Simulation summary

formula & symmetry & case & theory & remark & E_surf [J m⁻²] & observed \\
\hline
ordered MgS₀.₅Se₀.₂₅Te₀.₂₅ & P3m1, no. 156 & (112̄0) slab, 4.2 Å film & DFT (PBEsol) & - & 0.39 & - \\
matlockite-type BaFCl & P4/nmm, no. 129 & (100) slab, 6.6 Å film & PET-OMAD-S (machine-learned potential) & - & 0.47 & - \\
γ-Nb4N3 & I4/mmm & (100) surface, 10.9 Å film & DFT (PBE) & doubtful: it includes the strain energy of another functional's geometry & 1.55 & - \\
cubic BAs & - & (110) slab, 20.4 Å film & PBE+rVV10L & doubtful: it includes the strain energy of another functional's geometry & 1.70 & - \\
rock-salt LaSe & Fm-3m & (001) surface, 12.2 Å film & PBE+D4 & doubtful: it includes the strain energy of another functional's geometry & 0.70 & - \\
Ga₂CaAs₂ & R3̄m, no. 166 & (112̄0) slab, 4.0 Å film & DFT (PBE) & - & 0.55 & - \\
half-Heusler SnCuMg & - & (110) slab, 4.4 Å film & PET-MAD-S 1.6 (machine-learned potential) & - & 1.01 & - \\
wurtzite InP & - & (112̄0) slab, 4.2 Å film & r2SCAN meta-GGA & - & 0.56 & InP (F-43m): surface energy 0.86 J/m² (single crystal, (110) face, indentation bend fracture) \\
TiGeSi & F222, no. 22 & (110) slab, 6.3 Å film & optB86b-vdW & doubtful: it includes the strain energy of another functional's geometry & 1.84 & - \\
Zr₂CN & R3̄m, no. 166 & (101̄0) slab, 4.7 Å film & PET-MAD-S 1.6 (machine-learned potential) & - & 3.28 & - \\
LaSbTe & P4/nmm & (100) surface, 10.9 Å film & PET-OMat-S (machine-learned potential) & - & 0.77 & - \\
LiSbO₃ & R3̄, no. 148 & (112̄0) slab, 5.2 Å film & r2SCAN meta-GGA & - & 1.10 & - \\